First-principles data

At the r2SCAN level, Bi2O3 (P63mc) shows an electron mass m* in the basal (ab) plane of 0.41 m_0 and an electron effective mass along c of 0.52 m_0.

According to GW (G0W0 from HSE06), CeZnPO (R-3m) has a theoretical smallest direct gap of 1.77 eV, a VBM quasiparticle weight Z of 0.69 and a Z factor at the conduction band edge of 0.80.

At the r2SCAN level, SrCaU2O8 (R-3m) shows an E_f of -3.46 eV per atom.

According to r2SCAN+U, MnF3 (manganese(III) fluoride) (C2/c) has an effective mass of holes at 11° to the bc-plane normal of 1.6 m_0, a hole mass 11° off the c-axis of 3.3 m_0 and an effective hole mass parallel to b of 4.7 m_0.

At the r2SCAN level, Cu2HgSnS4 (I-42m) shows an imaginary part of the interband dielectric function at 3 eV of 3.5 and an imaginary part of the interband dielectric function at 5 eV of 6.8.

According to r2SCAN, BaIr5Si3 (Cmcm) has a ħω_p of 2.50 eV, a root-mean-square Fermi velocity of 2.64 ×10⁵ m/s, a resistivity–mean free path product (ρλ) of 22.0 ×10⁻¹⁶ Ω m², a min. plasma freq. of 1.67 eV, a largest principal plasma frequency of 3.27 eV and a ρλ along the most favorable axis of 13.4 ×10⁻¹⁶ Ω m².

According to r2SCAN+rVV10, TlICl2 (P6_3/mmc) has an E_f of -0.67 eV per atom.

According to r2SCAN, DyRuAsO (P4/nmm) has an average interband contribution to Im(ε) in the 800–2500 nm range of 4.7.

According to r2SCAN, TaAlSi (Fdd2) has a volume per atom of 15.3 Å³ per atom.

At the r2SCAN level, PdCuGa5 (C2/c) shows a color coordinate L* of 88, a redness (a*) of 1, a b* of 0.00 and a CIELAB chroma C* of 1.

According to r2SCAN+rVV10, CsCuSbSe3 (P2_1/m) has an average Bader charge of Cs of 0.79 e, an average Bader charge of Cu of 0.41 e, an average Bader charge of Sb of 1.12 e and an average Bader charge of Se of -0.77 e.

According to r2SCAN+rVV10, PaOBr3 (protactinium oxytribromide) (C2/m) has a bulk modulus K of 20 GPa.

At the r2SCAN level, Sc2RhPtGa4 (Amm2) shows a Ga 4s electron count per atom (filled states) of 1.1, a normalized first moment of the occupied Ga 4s projected density of states about EF of -6.95 eV, a Ga 4p electron count per atom (filled states) of 2.3 and a normalized first moment of the occupied Ga 4p projected density of states about EF of -3.31 eV.

According to r2SCAN, LiMnTeO6 (P312) has an average Bader charge of Li of 0.92 e, an average Bader charge of Mn of 2.03 e, an average Bader charge of Te of 3.40 e and an average Bader charge of O of -1.06 e.

According to r2SCAN, Sc3MgRh2 (P4/mmm) has a wavelength of the dip in reflectivity of 420 nm and a reflectance at the dip of 33 %.

At the r2SCAN+rVV10 level, CrV2Se4S2 (P3m1) shows an electric field gradient (EFG) Vzz at chromium nuclei of -4.62 ×10²¹ V/m², a Cr-site field-gradient asymmetry parameter of 0.00, a magnitude of CQ(Cr) of 16.7 MHz and a highest ν_NQR(Cr) of 8.37 MHz.

According to r2SCAN+rVV10, CsKCd2BiSb (P3m1) has a color coordinate L* of 68, a redness (a*) of -1, a b* of -6 and a CIELAB chroma C* of 6.

At the r2SCAN level, CuAuAl2S4 (I-42m) shows an energy separation between the two highest valence bands of 0.00 eV.

According to r2SCAN+U, Ba2PbPuO6 (Fm-3m) has a total magnetic moment per atom of 0.40 Bohr magnetons per atom.

At the r2SCAN+SOC level, K2SnGeCl6 (R3) shows a band gap Eg including spin-orbit coupling (r2SCAN) of 2.50 eV.

At the r2SCAN level, Ca2MgNi2 (Immm) shows an imaginary part of the interband dielectric function at 3 eV of 9.0 and an imaginary part of the interband dielectric function at 5 eV of 1.9.

According to r2SCAN+rVV10, AuTcBr6 (C2/m) has an energy above the convex hull of 43 meV/atom, a cohesive energy of 2.79 eV per atom, a ρ_calc of 5.66 g/cm^3 and a ΔHf (incl. SOC) of -0.362 eV per atom.

According to r2SCAN, RbAg3Cd(CN)6 (P312) has a volume per atom of 21.1 Å³ per atom.

At the r2SCAN level, Tb3NS3 (Pnma) (remark: 4f levels left out) shows a hydrostatic pressure coefficient of the energy gap of -65.9 meV/GPa, a theoretical dE_g/d ln V of 4.72 eV, a theoretical volume deformation potential of the minimum direct band gap of 4.72 eV and an incompressibility K of 71.6 GPa.